Computed values

Q: What does DFT-r2SCAN give for YRhPt₂ (P4/mmm, No. 123)?
A: The principal EFG component Vzz at the Y site is -1.22 ×10²¹ V/m², the ηQ(Y) is 0.00, the principal EFG component Vzz at the Rh site is -3.64 ×10²¹ V/m² and the ηQ(Rh) is 0.00.